Computed values

* Bi3Sc6SbTe2 (No. 5): r²SCAN average DOS within approximately ±0.4 eV of the Fermi level 0.480 states/eV per atom, highest phonon frequency at q = 0 for the cell used in the calculation 215.9 cm-1, enthalpy of mixing ΔH_mix from the Immm end members Sc3Sb2Te and Sc3Bi2Te -0.164 meV atom⁻¹
* ordered HgSi0.5Ge0.5Te (No. 6): r2SCAN+rVV10 average DOS within approximately ±0.4 eV of the Fermi level 0.285 states/eV per atom, highest phonon frequency at q = 0 for the cell used in the calculation 238.5 cm-1, enthalpy of mixing ΔH_mix from the P3m1 end members HgGeTe and HgSiTe 0.321 meV atom⁻¹
* NiYB2 (No. 38): PBEsol+SOC average DOS within approximately ±0.4 eV of the Fermi level 0.562 states/eV per atom
* ordered Lu2Hf0.5Zr0.5N3 (No. 12): HSE12 average DOS within approximately ±0.4 eV of the Fermi level 0.136 states/eV per atom, enthalpy of mixing ΔH_mix from the P-3m1 end members Lu2HfN3 and Lu2ZrN3 -0.610 meV atom⁻¹
* V3Hf3C2N4 (No. 156): r2SCAN+SOC average DOS within approximately ±0.4 eV of the Fermi level 0.537 states/eV per atom
* Zn2RuTi3 (No. 123): PBEsol average DOS within approximately ±0.4 eV of the Fermi level 0.619 states/eV per atom
* PbGe3 (No. 12): r²SCAN average DOS within approximately ±0.4 eV of the Fermi level 0.128 states/eV per atom, highest phonon frequency at q = 0 for the cell used in the calculation 269.4 cm-1
* AgZnPd4Ca4 (No. 12): PBEsol average DOS within approximately ±0.4 eV of the Fermi level 0.380 states/eV per atom, Voigt–Reuss–Hill shear modulus 28.57 GPa, E_VRH 75.68 GPa, highest phonon frequency at q = 0 for the cell used in the calculation 227.3 cm-1, enthalpy of mixing ΔH_mix from the Immm end members Ca2Pd2Zn and Ca2Pd2Ag -5.401 meV atom⁻¹, VRH Poisson's ratio 0.325
* BaSrCuO2Se (I4/mmm): optB88-vdW average DOS within approximately ±0.4 eV of the Fermi level 0.361 states/eV per atom
* Cd3PbSe4 (Pm-3m): r²SCAN average DOS within approximately ±0.4 eV of the Fermi level 0.124 states/eV per atom, highest phonon frequency at q = 0 for the cell used in the calculation 143.7 cm-1
* Sb2Se5 (C2/c): PBEsol average DOS within approximately ±0.4 eV of the Fermi level 0.387 states/eV per atom
* SnNi6Sb (No. 187): PBEsol average DOS within approximately ±0.4 eV of the Fermi level 0.774 states/eV per atom, Voigt–Reuss–Hill shear modulus 73.50 GPa, E_VRH 195.6 GPa, highest phonon frequency at q = 0 for the cell used in the calculation 270.0 cm-1, enthalpy of mixing ΔH_mix from the P63/mmc end members Ni3Sn and Ni3Sb -4.055 meV atom⁻¹, VRH Poisson's ratio 0.330
* L12 Cu3Pt: rev-vdW-DF2 average DOS within approximately ±0.4 eV of the Fermi level 0.469 states/eV per atom
* AlAu (No. 129): PBEsol average DOS within approximately ±0.4 eV of the Fermi level 0.277 states/eV per atom
* Cu10NiCo (No. 12): r2SCAN+rVV10 average DOS within approximately ±0.4 eV of the Fermi level 0.411 states/eV per atom, DOS spin polarization near EF -13.12 %, maximum local spin moment 1.890 μB, enthalpy of mixing ΔH_mix from the C2/m end members NiCu5 and CoCu5 -1.140 meV atom⁻¹
* ordered GaSb0.5As0.5 (No. 160), m/n superlattice, m = 2, n = 2: r²SCAN average DOS within approximately ±0.4 eV of the Fermi level 0.030 states/eV per atom